DFT results

Task: estimate the HSE06-D3(BJ)//r2SCAN+rVV10 result for the reaction Ga(SCH3)* + F* + CH3SH(g) → Ga(SCH3)2* + HF(g) at a top Ga atom (originally bonded to 3 F and 2 O) on fluorinated β-Ga2O3(010), with 11.6 F per nm² (1.37 nm² cell) (remark: not checked against measurements; a state may be metastable; the surface is metastable, as it has a lower form).
Answer: ligand-uptake reaction energy -0.30 eV

Q: What does ωB97M-V//r2SCAN+rVV10 give for the reaction Al(PMe3)* + PMe3(g) → Al(PMe3)2* at a top Al atom (originally bonded to 2 O and 2 F) on a-Al₂O₃ with an areal fluorine density of 7.2×10¹⁴ cm⁻² (1.11 nm² cell) (remark: not checked against measurements; a state may be metastable; crowded by its periodic images; one patch of a glass that a learned potential made; the surface is metastable, as it has a lower form)?
A: The ligand-uptake reaction energy is -0.26 eV.

Q: What does r2SCAN+rVV10 give for the reaction Al(HCOO)2* + F* + HCOOH(g) → Al(HCOO)3* + HF(g) at a top Al atom (originally bonded to 5 F) on amorphous AlF₃ model (1.39 nm² cell) (remark: not checked against measurements; a state may be metastable; one site of one small amorphous model)?
A: The ligand-uptake reaction energy is -0.18 eV.

Task: estimate the r2SCAN+rVV10 result for the reaction Ga(CH3)* + F* + CH4(g) → Ga(CH3)2* + HF(g) at a top Ga atom (originally bonded to 5 F) on GaF3(01-12) at its fivefold site (2.01 nm² cell) (remark: not checked against measurements; a state may be metastable).
Answer: ligand-uptake reaction energy 1.95 eV

Task: estimate the ωB97M-V//r2SCAN+rVV10 result for the reaction Hf(Me2amd)* + F* + H(Me2amd)(g) → Hf(Me2amd)2* + HF(g) (Me2amd = N,N'-dimethylacetamidinate) at a top Hf atom (originally bonded to 6 F) on HfF4(100) (1.52 nm² cell) (remark: not checked against measurements; a state may be metastable).
Answer: ligand-uptake reaction energy 0.13 eV

Q: What does ωB97M-V//r2SCAN+rVV10 give for the reaction Hf* + F* + Hacac(g) → Hf(acac)* + HF(g) at a top Hf atom (originally bonded to already come out onto the surface, 6.3 Å from its site, and has 6 F) on F-covered monoclinic HfO₂(1̄11), 18.3 F atoms/nm² (in a rebuilt form of the surface, 1.31 nm² cell) (remark: not checked against measurements; the surface has many rebuilt forms, and lower ones may exist; the surface is metastable, as it has a lower form)?
A: The ligand-uptake reaction energy is -1.08 eV.

Task: estimate the HSE06-D3(BJ)//r2SCAN+rVV10 result for the reaction Zr(OCH3)3* + F* + CH3OH(g) → Zr(OCH3)4* + HF(g) at a top Zr atom (originally bonded to already come out onto the surface, 6.4 Å from its site, and has 6 F) on F-covered monoclinic ZrO₂(1̄11), 18.0 F atoms/nm² (in a rebuilt form of the surface, 1.33 nm² cell) (remark: not checked against measurements; includes a rearrangement of the surface; the surface has many rebuilt forms, and lower ones may exist; the surface is metastable, as it has a lower form).
Answer: ligand-uptake reaction energy 0.01 eV

Task: estimate the r2SCAN+rVV10 result for the reaction ZnCl2* + PEt3(g) → ZnCl2(PEt3)* at a top Zn atom (originally bonded to 3 O) on bare wurtzite ZnO(10-10) (1.34 nm² cell) (remark: not checked against measurements; a state may be metastable).
Answer: ligand-uptake reaction energy -1.72 eV

Task: estimate the ωB97M-V//r2SCAN+rVV10 result for the reaction Hf* + F* + H(Me2amd)(g) → Hf(Me2amd)* + HF(g) (Me2amd = N,N'-dimethylacetamidinate) at the added Hf atom (originally bonded to 6 F) on HfF₄(100) with one added HfF₄ unit (1.52 nm² cell) (remark: not checked against measurements).
Answer: ligand-uptake reaction energy -0.67 eV

Task: estimate the ωB97M-V//r2SCAN+rVV10 result for the reaction Zr* + F* + Hhfac(g) → Zr(hfac)* + HF(g) at a top Zr atom (originally bonded to 6 F) on β-ZrF4(100) (1.54 nm² cell) (remark: not checked against measurements).
Answer: ligand-uptake reaction energy -0.74 eV

Q: What does r2SCAN+rVV10 give for the reaction Co(CH3)* + Cl* + CH4(g) → Co(CH3)2* + HCl(g) at a top Co atom (originally bonded to 5 Cl) on CoCl2(10-14) (1.49 nm² cell) (remark: not checked against measurements; another spin state is close in energy; its electronic state is in doubt)?
A: The ligand-uptake reaction energy is 1.99 eV.